Computed values

alpha-aluminum(III) oxide, copper replacing aluminum (Cu_Al), charge 0, spin 1, about C3 symmetry, nucleus: Al with 6 O at 1.84 to 1.98 Å, 3.24 Å from the atom with the most spin, mean of 3 alike by HSE (remark: the isotropic part lacks core polarization) => isotropic hyperfine parameter a for ²⁷Al -1.71 MHz, ²⁷Al anisotropic hyperfine constant b (A∥ = a + 2b) 0.48 MHz